DD-r2SCAN + one-dimensional multiphonon theory with HSE06 coupling gives F on O's site next to interstitial H in HfZrO4 [Pc] (on the O site with 1 Hf + 2 Zr neighbours at a mean 2.11 Å, net spin 0 μB at charge 0 and 1 μB at charge -1) (remark: one charge is never the lowest (negative U); from an extrapolated curve; such values missed their lab check badly, and real capture can be far faster) a σ_n(T = 300 K) for direct multiphonon capture of an electron at a defect of charge 0 of 1.3e-14 cm².
HSE06 + one-dimensional multiphonon theory gives an Ir-for-Zn substitution in wurtzite ZnO (total spin moment of 1 μB in the +2 charge state and 2 μB in the +1 charge state) (remark: depends on where the coupling is taken; such values missed their lab check badly, and real capture can be far faster) a hole-capture cross section of the +1 charge state at room temperature, direct multiphonon process of 3.9e-18 cm², a hole-capture cross section of the +1 charge state at 150 K, direct multiphonon process of 2.9e-19 cm², a hole-capture cross section of the +1 charge state at 450 K, direct multiphonon process of 1.4e-17 cm², a direct multiphonon hole capture coefficient at room temperature for the defect in charge state +1 of 3.4e-11 cm³/s and an E_a(σ_p) near 300 K, q = +1 before capture of 0.09 eV.
HISS + one-dimensional multiphonon theory with HSE06 coupling predicts that N on O's site in HfO2 [Pca21] (on the O site with 4 Hf neighbours at a mean 2.18 Å, net spin 0 μB at charge +5 and 1 μB at charge +4, in a metastable form at charge +5) (remark: it has rearranged away from the named sites; one charge is never the lowest (negative U); an unsure charge correction; a lower structure may be missing; the repulsion is overstated; such values missed their lab check badly, and real capture can be far faster) has a hole-capture cross section of the +4 charge state at room temperature, direct multiphonon process of 2.2e-23 cm².
HSE06 + one-dimensional multiphonon theory gives a vacancy–H defect pair (V(As)–Hᵢ) in cubic GaAs (total spin moment of 1 μB in the +1 charge state and 0 μB in the 0 charge state) (remark: one charge is never the lowest (negative U); one vibration describes it poorly; from an extrapolated curve; such values missed their lab check badly, and real capture can be far faster) a hole-capture cross section of the 0 charge state at room temperature, direct multiphonon process of 5.9e-16 cm², a hole-capture cross section of the 0 charge state at 150 K, direct multiphonon process of 3.1e-17 cm², a hole-capture cross section of the 0 charge state at 450 K, direct multiphonon process of 1.4e-15 cm², a direct multiphonon hole capture coefficient at room temperature for the defect in charge state 0 of 9.1e-09 cm³/s and an E_a(σ_p) near 300 K, q = 0 before capture of 0.07 eV.
HISS + one-dimensional multiphonon theory with HSE06 coupling gives a C–H defect pair (Cᵢ–Hᵢ) in 4H-SiC (total spin moment of 0 μB in the +1 charge state and 1 μB in the 0 charge state) (remark: depends on where the coupling is taken; such values missed their lab check badly, and real capture can be far faster) a hole-capture cross section of the 0 charge state at room temperature, direct multiphonon process of 1.5e-19 cm².
HISS + one-dimensional multiphonon theory with HSE06 coupling gives a C–Li defect pair (C(O)–Liᵢ) in quartz (SiO₂) [P3₂21] (N↑ − N↓ equivalent to 1 μB at q = +2 and 2 μB at q = +1, higher-lying local minimum at q = +1) (remark: one charge is never the lowest (negative U); the pair isn't bound at some charges; one vibration describes it poorly; from an extrapolated curve; near or past the s-wave limit, so it only shows fast capture; such values missed their lab check badly, and real capture can be far faster) a σ_n(T = 300 K) for direct multiphonon capture of an electron at a defect of charge +2 of 1.8e-13 cm².
DD-r2SCAN + one-dimensional multiphonon theory with HSE06 coupling gives a Cl-for-N substitution in wurtzite AlN [P6₃mc] (total spin moment of 0 μB in the 0 charge state and 1 μB in the -1 charge state) (remark: such values missed their lab check badly, and real capture can be far faster) a σ_n(T = 300 K) for direct multiphonon capture of an electron at a defect of charge 0 of 2.9e-18 cm².
r2SCAN + one-dimensional multiphonon theory with HSE06 coupling predicts that P on Si's site next to P on Si's site in beta-Si3N4 [P63/m] (net spin 0 μB at charge 0 and 1 μB at charge -1) (remark: it has rearranged away from the named sites; one charge is never the lowest (negative U); other routes probably dominate; such values missed their lab check badly, and real capture can be far faster) has a hole-capture cross section of the -1 charge state at room temperature, direct multiphonon process of 3.5e-22 cm².
DD-r2SCAN + one-dimensional multiphonon theory with HSE06 coupling gives a P self-interstitial in zinc-blende InP [F4̄3m] (total spin moment of 1 μB in the 0 charge state and 0 μB in the -1 charge state) (remark: such values missed their lab check badly, and real capture can be far faster) a σ_n(T = 300 K) for direct multiphonon capture of an electron at a defect of charge 0 of 1.5e-16 cm².
DD-r2SCAN + one-dimensional multiphonon theory with HSE06 coupling predicts that an Au-for-In substitution in bixbyite In₂O₃ (In site, CN = 6 (O), d_avg = 2.19 Å, M = 1 μB (q = +1), 0 μB (q = 0), metastable at q = +1) (remark: one charge is never the lowest (negative U); other routes probably dominate; such values missed their lab check badly, and real capture can be far faster) has a σ_n(T = 300 K) for direct multiphonon capture of an electron at a defect of charge +1 of 1.8e-16 cm².
r2SCAN + one-dimensional multiphonon theory with HSE06 coupling gives a Co-for-Y substitution in bixbyite Y₂O₃ (6-fold O-coordinated Y site, mean distance 2.28 Å, total magnetic moment 4 μB for q = 0 and 3 μB for q = -1) (remark: the carrier changes its orbital on the way; a real capture probably passes through an excited state; such values missed their lab check badly, and real capture can be far faster) a σ_n(T = 300 K) for direct multiphonon capture of an electron at a defect of charge 0 of 1.7e-24 cm².
HISS + one-dimensional multiphonon theory with HSE06 coupling predicts that Tc on Ti's site in tetragonal SrTiO3 [I4/mcm] (net spin 3 μB at charge 0 and 2 μB at charge -1) (remark: depends on the cell's size; may include a distortion of the host itself; such values missed their lab check badly, and real capture can be far faster) has a σ_n(T = 300 K) for direct multiphonon capture of an electron at a defect of charge 0 of 6e-16 cm².
DD-r2SCAN + one-dimensional multiphonon theory with HSE06 coupling gives Be on B's site in h-BN [P63/mmc] (net spin 1 μB at charge 0 and 0 μB at charge -1) (remark: from an extrapolated curve; near or past the s-wave limit, so it only shows fast capture; such values missed their lab check badly, and real capture can be far faster) a hole-capture cross section of the -1 charge state at room temperature, direct multiphonon process of 3e-14 cm².
r2SCAN + one-dimensional multiphonon theory with HSE06 coupling predicts that N on O's site in rutile GeO2 [P42/mnm] (net spin 0 μB at charge +5 and 1 μB at charge +4, in a metastable form at charge +4) (remark: it has rearranged away from the named sites; the same atoms are lower as another defect; an unsure charge correction; from an extrapolated curve; near or past the s-wave limit, so it only shows fast capture; such values missed their lab check badly, and real capture can be far faster) has a σ_n(T = 300 K) for direct multiphonon capture of an electron at a defect of charge +5 of 1.3e-11 cm².
r2SCAN + one-dimensional multiphonon theory with HSE06 coupling predicts that an Al vacancy in θ-Al₂O₃ (4-fold O-coordinated Al site, mean distance 1.77 Å, total magnetic moment 3 μB for q = 0 and 2 μB for q = -1) (remark: the spin is unsure; from an extrapolated curve; near or past the s-wave limit, so it only shows fast capture; such values missed their lab check badly, and real capture can be far faster) has a hole-capture cross section of the -1 charge state at room temperature, direct multiphonon process of 7.1e-14 cm².
HISS + one-dimensional multiphonon theory with HSE06 coupling gives a Co-for-Ti substitution in rutile TiO₂ [P4₂/mnm] (N↑ − N↓ equivalent to 1 μB at q = 0 and 2 μB at q = -1, higher-lying local minimum at q = -1) (remark: the same atoms are lower as another defect; a lower electronic state was found; depends on the cell's size; from an extrapolated curve; such values missed their lab check badly, and real capture can be far faster) a σ_n(T = 300 K) for direct multiphonon capture of an electron at a defect of charge 0 of 3.8e-24 cm².
r2SCAN + one-dimensional multiphonon theory with HSE06 coupling gives Hf on In's site next to a vacancy of Ga in InGaZnO4 [P2/m] (with its cations ordered, on the In site with 6 O neighbours at a mean 2.19 Å, net spin 2 μB at charge 0 and 1 μB at charge -1) (remark: one charge is never the lowest (negative U); from an extrapolated curve; such values missed their lab check badly, and real capture can be far faster) a σ_n(T = 300 K) for direct multiphonon capture of an electron at a defect of charge 0 of 5.6e-21 cm².
HISS + one-dimensional multiphonon theory with HSE06 coupling predicts that a Ga antisite on the P site in zinc-blende GaP (total spin moment of 2 μB in the 0 charge state and 1 μB in the -1 charge state) (remark: the spin is unsure; the carrier changes its orbital on the way; from an extrapolated curve; other routes probably dominate; such values missed their lab check badly, and real capture can be far faster) has a hole-capture cross section of the -1 charge state at room temperature, direct multiphonon process of 1e-19 cm².
HISS + one-dimensional multiphonon theory with HSE06 coupling gives Cu on Si's site in Si2N2O [Cmc21] (net spin 3 μB at charge 0 and 2 μB at charge -1) (remark: a real capture probably passes through an excited state; from an extrapolated curve; near or past the s-wave limit, so it only shows fast capture; depends on where the coupling is taken; such values missed their lab check badly, and real capture can be far faster) a hole-capture cross section of the -1 charge state at room temperature, direct multiphonon process of 1.4e-13 cm².
DD-r2SCAN + one-dimensional multiphonon theory with HSE06 coupling predicts that a Be–Ca defect pair (Be(Ga)–Ca(Ga)) in wurtzite GaN [P6₃mc] (total spin moment of 1 μB in the -1 charge state and 0 μB in the -2 charge state) (remark: the pair isn't bound at some charges; depends on where the coupling is taken; such values missed their lab check badly, and real capture can be far faster) has a σ_n(T = 300 K) for direct multiphonon capture of an electron at a defect of charge -1 of 6.5e-23 cm².
HISS + one-dimensional multiphonon theory with HSE06 coupling predicts that a C-for-O substitution in cassiterite (SnO₂) (total spin moment of 1 μB in the +3 charge state and 0 μB in the +2 charge state) (remark: it has rearranged away from the named sites; the same atoms are lower as another defect; a lower electronic state was found; the carrier changes its orbital on the way; one vibration describes it poorly; from an extrapolated curve; other routes probably dominate; such values missed their lab check badly, and real capture can be far faster) has a σ_n(T = 300 K) for direct multiphonon capture of an electron at a defect of charge +3 of 1.2e-15 cm².
HSE06 + one-dimensional multiphonon theory predicts that a C–H defect pair (C(O)–Hᵢ) in monoclinic Ga₂O₃ (O site, CN = 3 (Ga), d_avg = 1.91 Å, M = 0 μB (q = +3), 1 μB (q = +2), metastable at q = +3) (remark: it has rearranged away from the named sites; one charge is never the lowest (negative U); from an extrapolated curve; other routes probably dominate; such values missed their lab check badly, and real capture can be far faster) has a σ_n(T = 300 K) for direct multiphonon capture of an electron at a defect of charge +3 of 1.8e-15 cm², a σ_n(T = 150 K) for direct multiphonon capture of an electron at a defect of charge +3 of 1.7e-15 cm², a σ_n(T = 450 K) for direct multiphonon capture of an electron at a defect of charge +3 of 2e-15 cm², a C_n (300 K, direct multiphonon capture, defect charge q = +3 before capture) of 4e-08 cm³/s and an apparent activation energy for thermally activated electron capture, from σ_n(T) near 300 K, capture at charge +3 of 0.01 eV.
DD-r2SCAN + one-dimensional multiphonon theory with HSE06 coupling gives Cl on C's site in C [Fd-3m] (net spin 2 μB at charge -1 and 1 μB at charge -2) (remark: such values missed their lab check badly, and real capture can be far faster) a σ_n(T = 300 K) for direct multiphonon capture of an electron at a defect of charge -1 of 7.1e-19 cm².